LAK on r2SCAN geometries gives a Zn atom (bonded to 4 O at 1.87 to 2.10 Å) in InGaZnO4 quenched into the amorphous state at 3 K ps⁻¹ (defect-free, quenched sample 1) (remark: such values missed their lab check; a learned potential made the glass) a ⁶⁷Zn C_Q of 24.5 MHz.